First-principles data

Formula, Symmetry, Case, Theory, Remark, Result, measured
GeBiTe3, R-3, -, rVV10, -, lowest optical phonon frequency at Γ (imaginary shown as negative) 27.22 cm-1, -
tetragonal SmIr2Ge2, I4/mmm, -, GGA-PBEsol, -, lowest optical phonon frequency at Γ (imaginary shown as negative) 101.8 cm-1, -
tetragonal Sr2Mn2OSe2F2, I4/mmm, -, HSE, -, lowest optical phonon frequency at Γ (imaginary shown as negative) 58.42 cm-1, -
trigonal ordered In0.5Ga0.5Sb0.75As0.25, P3m1, -, PET-MAD-S 1.6 (machine-learned potential), -, lowest optical phonon frequency at Γ (imaginary shown as negative) 32.17 cm-1, -
L12 TaCo3, Pm-3m, +1.6% biaxial strain in the (111) plane, r²SCAN, -, lowest optical phonon frequency at Γ (imaginary shown as negative) 166.5 cm-1, -
AgCNS, C2/c, -, r²SCAN, doubtful: it relaxed to a cell whose proportions differ from the given one's by over 8%, lowest optical phonon frequency at Γ (imaginary shown as negative) 23.23 cm-1; ε∞ (isotropic average) 4.404; static refractive index n(0) averaged over directions 2.099, -
CdSiP2, I-42d, +2% biaxial strain in the (100) plane, r²SCAN, -, lowest optical phonon frequency at Γ (imaginary shown as negative) 70.62 cm-1; ε∞ (isotropic average) 9.707; static refractive index n(0) averaged over directions 3.116, "unstrained CdSiP2 (I-42d): refractive index 3.379 (at 632.8 nm, along c, 300 K)"
monoclinic PbCdSn2Se4, C2/m, -, GGA-PBEsol, -, lowest optical phonon frequency at Γ (imaginary shown as negative) 51.26 cm-1, -
SnSi3, P-4m2, at 2 GPa, GFN1-xTB (tight binding), -, lowest optical phonon frequency at Γ (imaginary shown as negative) 63.91 cm-1, -
rhombohedral Ga2Al5As5Bi2, R3m, -, PET-OMat-S (machine-learned potential), -, lowest optical phonon frequency at Γ (imaginary shown as negative) 22.64 cm-1, -
cubic Rb2TaMnF6, Fm-3m, -, GGA-PBEsol, -, lowest optical phonon frequency at Γ (imaginary shown as negative) 42.41 cm-1, -
trigonal In2AlN2P, P3m1, -, PET-OMat-S (machine-learned potential), -, lowest optical phonon frequency at Γ (imaginary shown as negative) 33.49 cm-1, -
zinc-blende ZnS, F-43m, -2% axial strain in the [001] direction, PBEsol+U+D3(BJ)-ATM, -, lowest optical phonon frequency at Γ (imaginary shown as negative) 294.4 cm-1; ε∞ (isotropic average) 5.838; static refractive index n(0) averaged over directions 2.416; refractive index difference ne − no -0.022, "unstrained ZnS (cubic, F-43m): electronic permittivity 5.13; unstrained ZnS (sphalerite, F-43m): refractive index 2.368 (visible); unstrained ZnS (wurtzite, P63mc): size of the birefringence 0.004 (single crystal, at 1400 nm)"
tetragonal LiCd2GaS4, I-42m, -1.5% equibiaxial strain in (001), PET-OMat-S (machine-learned potential), -, lowest optical phonon frequency at Γ (imaginary shown as negative) 64.66 cm-1, -
ZnZrF6, R-3, +1.6% uniaxial strain along [0001], r²SCAN, -, lowest optical phonon frequency at Γ (imaginary shown as negative) 20.55 cm-1; ε∞ (isotropic average) 2.115; static refractive index n(0) averaged over directions 1.454; refractive index difference ne − no 0.009, -
cubic ScCu4Au, F-43m, in the ScNi4Au lattice, HSE, -, lowest optical phonon frequency at Γ (imaginary shown as negative) 97.44 cm-1, -
tetragonal Zn3SnS4, I-42m, -, HSE, -, lowest optical phonon frequency at Γ (imaginary shown as negative) 58.63 cm-1, -
SnSb2S2Te2, R3m, +2.4% uniaxial strain along [1-100], rVV10, -, lowest optical phonon frequency at Γ (imaginary shown as negative) 26.38 cm-1, -
monoclinic ordered Mg0.25Cd0.25Zn0.5Se0.5S0.5, C2, "biaxially strained by -2.25% in the (001) plane, cell otherwise fixed", GGA-PBEsol, -, lowest optical phonon frequency at Γ (imaginary shown as negative) 57.29 cm-1, -
hexagonal silicon carbide, P-6m2, +0.5% axial strain in the [11-20] direction, rev-vdW-DF2, -, lowest optical phonon frequency at Γ (imaginary shown as negative) 63.98 cm-1; average lattice thermal conductivity at 300 K 82.48 W/m-K; lattice thermal conductivity κ⊥ (normal to c) at 300 K 121.4 W/m-K; lattice thermal conductivity in the c direction at 300 K 4.623 W/m-K; orientation-averaged phonon thermal conductivity at 300 K for isotopically pure material 84.33 W/m-K, "SiC (6H, P63mc): thermal conductivity 4.9 W/(cm K) (single crystal, in the basal plane, 300 K, n-type, N impurity 1e17 per cm3, longitudinal heat flow); unstrained SiC (6H, P63mc): thermal conductivity 273 W/(m K) (single crystal, along c, 300 K, semi-insulating); unstrained SiC (phase not stated): thermal conductivity 4.9 W/(cm K) (300 K)"
tetragonal Al2NP, P-4m2, -, PET-OMat-S (machine-learned potential), -, lowest optical phonon frequency at Γ (imaginary shown as negative) 115.7 cm-1, -
MoSi2-type Au2Al, -, +0.8% axial strain in the [110] direction, r²SCAN, -, lowest optical phonon frequency at Γ (imaginary shown as negative) 83.99 cm-1, -
monoclinic Cd2HgSeTe2, Cm, +1.12% [001]/[010] shear strain, r²SCAN, -, lowest optical phonon frequency at Γ (imaginary shown as negative) 25.38 cm-1, -
tetragonal MgAg2ZrSe4, I-42m, -, HSE, -, lowest optical phonon frequency at Γ (imaginary shown as negative) 33.24 cm-1, -